| Formula | Case | Theory | Shortest nonbonded C···Cl distance between adsorbate C and surface Cl [angstrom] |
|---|---|---|---|
| acetylacetone (enol) adsorbed on Si(100)-(2×1), with one Cl on each dimer atom | coverage 0.85 per nm², intact | r2SCAN+rVV10 | 3.22 |
| RuCp2 adsorbed on chlorinated monoclinic HfO2(-111), with 2.3 terminal Cl and 6.9 bridging Cl per nm² | coverage 0.76 × 10¹⁴ cm⁻², molecular state | r2SCAN+rVV10 | 3.33 |